Calculated properties

Crystal  Case  Method  Remark  Electron affinity (EA) based on the bulk conduction band edge, averaged over the top and bottom surfaces [eV]
free-standing (-111) slab of monoclinic (P21/c) HfO2 with 5 cation layers  pristine surfaces, ε_biaxial = -1.5%  r2SCAN+rVV10  not checked against measurements; the k-mesh can miss a band edge  2.83
free-standing (110) slab of monoclinic (P21/c) ZrO2 with 8 cation layers  H2O coverage of 1 per 39 Å² on each side  r2SCAN+rVV10  not checked against measurements; sensitive to the arrangement of H; the k-mesh can miss a band edge  2.73
free-standing (010) slab of monoclinic (P21/c) Hf0.5Zr0.5O2 with 7 cation layers  alternating Hf/Zr atomic layers, clean surfaces  one-shot HSE06 on r2SCAN+rVV10 orbitals and geometries  not checked against measurements; the k-mesh can miss a band edge  3.45